When Mg2SiGeO6 (Cm) is calculated with PBE+D3(BJ) (remark: doubtful: it includes the strain energy of another functional's geometry), the energy relative to the composition-weighted average of MgGeO3 and MgSiO3 in their C2/m forms is 12.25 meV atom⁻¹.